{"formula": "ThNi2Si2", "sg": "No. 139", "case": "compare: structure", "xc": "PBEsol against the same structure", "PBEsol energy relative to the lower-energy structure in its trial report [meV atom⁻¹]": 20}
{"formula": "α-lanthanum metaborate", "case": "compare: structure", "xc": "PBEsol against the same structure", "PBEsol energy relative to the lower-energy structure in its trial report [meV atom⁻¹]": 29}
{"formula": "CaCu4P2", "sg": "R-3m", "case": "compare: structure", "xc": "PBEsol against the same structure", "PBEsol energy relative to the lower-energy structure in its trial report [meV atom⁻¹]": 47}
{"formula": "silver perrhenate (AgReO4)", "sg": "No. 152", "case": "compare: structure", "xc": "PBEsol against the same structure", "PBEsol energy relative to the lower-energy structure in its trial report [meV atom⁻¹]": 28}